Computed values

With optB88-vdW//rev-vdW-DF2, we obtain for the reaction Al(CH3CH(CH2)CH3)3* → Al(CH3CH(CH2)CH3)2* + CH3CH(CH2)CH3* on Al/Ni-terminated NiAl(110) precovered with 1.8 (Cp) per nm² (1.64 nm² cell) (remark: the same calculation in rev-vdW-DF2 missed its lab check on clean surfaces' barriers; the saddle has no imaginary mode on a rigid slab; getting through the layer probably has a higher barrier) an E_TS − E(gas-phase reactant) of -1.22 eV.
Calculations on the reaction O-H* + Hf(NO3)4 → O-Hf(NO3)3* + HNO3 at a full inhibitor layer of bis(dimethylamino)dimethylsilane (bound by SiMe2(NMe2)2 + H* → SiC4H12N* + C2H7N; 2.1 per nm²) on a-SiO2 with an OH site density of 4.1 sites/nm² (1.45 nm² cell) with r2SCAN+rVV10 (remark: not checked against measurements; from a constrained structure, not a true saddle; one patch of a glass that a learned potential made; the slab has a lower form) yield a saddle-point energy relative to the isolated reactants of 0.13 eV, a transition-state energy relative to the adsorbed state of 0.68 eV and a change in transition-state energy on inhibition, inhibited minus uninhibited, most favourable site on each surface of 0.62 eV.
Calculations on RuCp2 adsorbed on W(110), with half a layer of O in threefold hollows (2×1) (coverage 0.88 per nm², intact) with r2SCAN+rVV10 yield an E_def(surface) of 0.02 eV, an adsorbate distortion energy of 0.01 eV, an interaction energy of adsorbate and substrate frozen in their adsorbed geometries of -0.79 eV and a nonlocal correlation contribution to the adsorption energy (dispersion) of -0.53 eV.
Calculations on the conversion of AlF* + H* to Al* + HF* over the rhodium (211) surface with harmonic transition-state theory on r2SCAN+rVV10//rev-vdW-DF2 (remark: the same calculation in rev-vdW-DF2 missed its lab check on barriers; the slab's lower magnetic state isn't used) yield a log10 k_fwd (s⁻¹ per site, unit coverages) at 200 °C of -9.5, a log10 k_fwd (s⁻¹ per site, unit coverages) at 300 °C of -5.5, a log10 k_fwd (s⁻¹ per site, unit coverages) at 400 °C of -2.7 and a log10 of the backward rate constant in site⁻¹ s⁻¹ at 300 °C and unit coverages of 12.2.
With DFT (PBEsol), we obtain for GaN (wurtzite), Gd content 33.3% of cation sites ((0001) film at +3% biaxial strain, one quasi-random Ga32Gd16N48 cell, single domain) (remark: not checked against measurements) a piezoelectric coefficient e33 of 2.12 C/m², a piezoelectric coefficient e31 of -0.46 C/m², a piezoelectric coefficient e15 of -0.16 C/m² and an e31,eff of a substrate-clamped thin film of -1.54 C/m².
Calculations on a supported Bi_6 cluster on Ru(0001) with a quarter-monolayer (2×2) adlayer of hcp-site O (lowest heaped or upright form) with r2SCAN+rVV10 (remark: the slab's magnetism may be an artefact) yield a shortest Bi-Bi distance in the cluster of 3.17 Å, a distance to the nearest surface O atom of 2.70 Å, a Bader charge transfer from the cluster to the support (positive when the cluster loses electrons) of 1.50 e, a total Hirshfeld spin moment of the cluster of 0.0 μB and a metal–support adhesion energy of the whole cluster, with the free cluster held in its adsorbed shape (positive if bound) of 11.69 eV.
Calculations on the reaction WF6 → WF5* + F* at a full inhibitor layer of acetylacetone (enol) (bound by Hacac + NH2* → C5H7O2* + NH3; 3.4 per nm²), less one molecule per cell, on amorphous Si3N4 with 4.3 NH2 and 4.3 NH per nm² (1.16 nm² cell) with rev-vdW-DF2//r2SCAN+rVV10 (remark: not checked against measurements; a product has no bond to the surface, and might desorb; a surface atom is drawn up, over an unknown barrier; its edge-sharing tetrahedra may be unusually reactive; one patch of a glass that a learned potential made; the slab has a lower form) yield an E(adsorbed products) − E(separated reactants) of -1.07 eV.
Calculations on gaseous AlCl2(NMe2) (name: dichloro(dimethylamido)aluminium) with ωB97M-V without VV10//ωB97X-D3(BJ) yield a dipole moment of 2.24 D.
Calculations on an isolated Ru adatom on Pt(111) with r2SCAN+rVV10 (remark: this method missed its lab check on metal adatoms; the program warned about an electronic state) yield an adatom adsorption energy, E_ads = E(slab+atom) − E(slab) − E(atom) of -4.816 eV.
With PBEsol (partly with r2SCAN force constants) + T-matrix and Boltzmann transport, we obtain for Rh on Mg's site in MgO (Fm-3m) (charge +1, no free-carrier scattering) (remark: the same calculation in r2SCAN missed its lab check on dopants that give free carriers; the defect's scattering is probably a little low) a number density of defects degrading the 300 K lattice thermal conductivity by 10% of 3.1e+19 cm⁻³ and a number density of defects degrading the 300 K lattice thermal conductivity by 50% of 4.8e+20 cm⁻³.
Calculations on an O atom (bonded to 3 In and 1 Ga; 3.74 Å from the defect) at an O vacancy (charge 0; the missing O was bonded to 1 In and 2 Ga; nearest metals Ga at 2.0 Å, In at 2.1 Å, Ga at 2.3 Å, In at 2.4 Å and In at 3.2 Å) in amorphous In-Ga oxide (In:Ga = 2:1) with DFT (r2SCAN) (remark: such values missed their lab check; a learned potential made the glass) yield a ¹⁷O quadrupole coupling constant (C_Q) of -1.69 MHz and a quadrupolar asymmetry of 0.79.
With rev-vdW-DF2 with spin-orbit coupling, we obtain for a two-layer vdW heterostructure stacked AbA CaC with WSe2 beneath H-MoSTe (Te-Mo-S from the bottom) (sites lettered from the bottom, anions in capitals, strained to a common lattice) (remark: not checked against measurements) a highest valence-band energy minus the top-side vacuum energy, at 0.06 of the way from the Γ point to the K point of -6.143 eV, a VBM weight on layer 1 from the bottom of 2 %, a VBM weight on layer 2 from the bottom of 98 %, a conduction band minimum at 0.59 of the way along Γ–K relative to the top vacuum level of -5.231 eV, a share of the CBM partial charge density in layer 1 from the bottom of 56 % and a share of the CBM partial charge density in layer 2 from the bottom of 44 %.
With TASK, we obtain for V_O + H near the interface of a-HfO2 on a-InGa3Zn2O8 (5.8 Å into the amorphous HfO2 from interface 1) (remark: one site in one model; the passivant doesn't stay bonded at the defect; the same calculation in HSE06 missed its lab check) a (+3/+1) charge transition level above the a-InGa3Zn2O8 VBM of 2.59 eV.
Calculations on the Ge(111)/GeO2 interface structure (interface 1) with HISS (remark: one small model of the interface; the same calculation in HSE06 missed its lab check) yield a ΔE_V = E_V(Ge) − E_V(a-GeO2) of 3.80 eV and a conduction band offset (CBO) of amorphous GeO2 relative to Ge, positive if the amorphous GeO2 CBM is higher of 1.56 eV.
With RPBE//rev-vdW-DF2, we obtain for IrO* + * → Ir* + O* on Ir(211), with * a surface site (remark: the barrier may be too low, as DFT didn't follow the whole path) a barrier height from the adsorbed reactant to the transition state of 1.34 eV.
Calculations on SiF4* dissociation to SiF3* + F* on Ni-terminated δ-Ni2Si(100) (cell axes ordered b < a < c) with r2SCAN+rVV10//rev-vdW-DF2 (remark: the same calculation in rev-vdW-DF2 missed its lab check) yield a barrier height from the adsorbed reactant to the transition state of 0.90 eV and an E_TS − E(gas-phase reactant) of 0.50 eV.